Calculated properties

Formula & Space group & System & Functional & Remark & Result \\
\hline
gas-phase dissociation AlCl2(OSiMe3)⁺ → AlCl(OSiMe3)⁺ (rearranged) + Cl & - & - & ωB97M-V//ωB97X-D3(BJ) & not checked against measurements & ΔE_diss(0 K) 2.38 eV \\
GaAs & F-43m & slip by 1/6[11-2] on (111), in the glide set, under 3% tensile strain along the plane's normal, counting the work against that constant stress & PBEsol on r2SCAN geometries & not checked against measurements & unstable stacking energy, atoms relaxed only perpendicular to the fault plane 1164 mJ/m²; generalised stacking fault energy at complete slip, with relaxation restricted to the normal direction 37.6 mJ/m² \\
GaN & - & As substitutional on Ga, ground-state configuration in each charge state & HSE06 & not checked against measurements & V_rel (q = +2, EF = VBM) 0.4 Å^3; relaxation volume (charge state +2, electron reservoir at the CBM) 12.6 Å^3; slope of defect formation energy vs. (001) biaxial tensile strain, charge state +2, Fermi level at VBM -56 meV/%; strain derivative of the defect formation energy under uniaxial tension along [100], charge state +2, Fermi level at the VBM -19 meV/% \\
gas-phase reaction MoF4Cl → MoF3Cl + F & - & - & PBE0-D3(BJ) & - & interatomic distance from molybdenum to the fluorine atom of the leaving ligand in the reactant 1.867 Å; summed Wiberg-Mayer bond order to the departing ligand 0.75; inverse compliance constant of the breaking bond 422 N/m; Σq_Bader over the atoms of the leaving ligand, reactant state -0.62 e; vertical bond dissociation energy, electronic energy only 440 kJ/mol \\
LiNbO3 & R3c & LiNbO3-type structure, in biaxial tension in (10-10), equal strains in the plane, free along its normal & r²SCAN & - & elastic strain energy per atom under a biaxial strain of 6.9% 60.9 meV atom⁻¹; elastic strain energy per atom under a biaxial strain of 8% 76.0 meV atom⁻¹; elastic strain energy per atom under a biaxial strain of 10% 102.5 meV atom⁻¹ \\
amorphous In-Zn oxide (In:Zn = 2:1) & - & In atom (bonded to 6 O at 2.03 to 2.32 Å), defect-free, quenched sample 1 & HSE06 on r2SCAN geometries & such values missed their lab check, which had only other elements; a learned potential made the glass & ¹¹⁵In quadrupolar coupling constant C_Q -259 MHz \\
a free-standing (001) film of 11 cation layers cut from rutile (P42/mnm) SnO2 & - & bare & one-shot HSE06 on r2SCAN+rVV10 orbitals and geometries & not checked against measurements; a one-shot gap may be too wide; the k-mesh can miss a band edge & electron affinity E_vac − EC (avg. of both sides) 5.21 eV; calculated energy gap (counting any surface states) 2.31 eV \\
wurtzite-structure Zn0.67Mg0.33O with 12.5% cation-site occupancy by aluminum and 6.25% charge-compensating metal-site vacancies & - & stress-free, Zn23Mg16Al6O48 SQS supercell, one configuration & r2SCAN+rVV10 & - & average effective coordination number of Zn 3.9; average bond length of Zn 1.967 Å; average effective coordination number of Mg 4.0; average bond length of Mg 1.960 Å; average effective coordination number of Al 3.9; average bond length of Al 1.780 Å \\
clean Pt(111) & - & HfCl4 adsorbed on a full inhibitor layer of acetic acid (bound by AcOH → C2H3O2* + ½ H2; 7.2 per nm²), 1.67 nm² periodic slab model & r2SCAN+rVV10 & not checked against measurements & E_ads of the molecule (negative = bound) -0.36 eV \\
interstitial H near the interface of amorphous Al2O3 on amorphous InGa3Zn2O8 & - & 0.6 Å into the amorphous InGa3Zn2O8 from interface 1, bonded to 1 O at charge +1, bonded to 1 Ga + 1 Zn at charge -1 & HISS & one site in one model; one charge is only metastable; the glass itself may hold the carrier; its depth differs with its charge; the same calculation in HSE06 missed its lab check & defect level (+1/-1) above EV of a-InGa3Zn2O8 4.57 eV \\
In-Ga-Zn oxide (amorphous, 3:2:1 metal atomic ratio) & - & O atom (bonded to 3 In and 1 Zn at 1.91 to 2.33 Å), quenched sample no. 2, free of defects & r2SCAN with semicore states & such values missed their lab check; a learned potential made the glass & oxygen-17 quadrupolar coupling C_Q -1.93 MHz \\
Zr(NEtMe)4 adsorbed on Si(111), with one CH3 on each top Si atom & - & coverage 0.65 × 10¹⁴ cm⁻², molecular state & RPBE-D3//r2SCAN+rVV10 & not checked against measurements & E_slab+ads − E_slab − E_ads,free -0.62 eV \\